Computed values

r2SCAN shifted to the HSE06 gap with spin–orbit coupling run on TlRb₄Br₅ in I4/m, no. 87 finished: refractive index at long wavelengths = 1.73, electronic permittivity = 2.98, refractive index at 589 nm = 1.77, birefringence at long wavelengths = 0.013, birefringence at 589 nm = 0.022, Abbe number = 22
DFT-r2SCAN run on AlCu₆Si in P4/mmm, no. 123 finished: interband ε2 (3 eV) = 9.1, interband ε2 (5 eV) = 7.4
r2SCAN+rVV10 run on Ge2IrTe2Se2 in C2/m finished: field gradient Vzz (Ge) = -12.4 ×10²¹ V/m², field gradient's asymmetry (Ge) = 0.09, quadrupole coupling size (Ge) = 58.7 MHz, highest NQR line (Ge) = 9.78 MHz, field gradient Vzz (Te) = 25.3 ×10²¹ V/m², field gradient's asymmetry (Te) = 0.72
r2SCAN+rVV10 run on Sr2GaGeTe5 in Cmc21 finished: states at the Fermi level per eV per atom of its element (Te 5p) = 0.42
DFT-r2SCAN run on Ru₂SrGe₂B in P4/mmm, no. 123 finished: mean Bader basin volume (Sr) = 17.2 Å³, mean Bader basin volume (Ru) = 17.1 Å³, mean Bader basin volume (Ge) = 19.3 Å³, mean Bader basin volume (B) = 9.1 Å³
DFT-r2SCAN run on Ir₂Ca₂Ge₂B in C2/m, no. 12 finished: absorption of a small sphere in water (400 to 700 nm) = 14 μm²/μm³, absorption of a small sphere in water (700 to 1350 nm) = 7.5 μm²/μm³
DFT-r2SCAN run on PtYAs in P6₃/mmc, no. 194 finished: elastic constant (C11) = 231 GPa, elastic constant (C12) = 143 GPa, elastic constant (C13) = 67.0 GPa, elastic constant (C33) = 146 GPa, elastic constant (C44) = 47.9 GPa
DFT-r2SCAN run on Co5Pt4 in I4/mmm (remark: metallic, and in good metals electrons carry most of the heat) finished: electronic thermal conductivity by Wiedemann Franz at 300 K (PBEsol) = 120 W/(m K), bulk over shear modulus = 2.92, longitudinal sound speed = 4.70 km/s, transverse sound speed = 2.28 km/s, mean sound speed = 2.56 km/s, Debye temperature = 323 K, minimum lattice thermal conductivity = 0.93 W/(m K)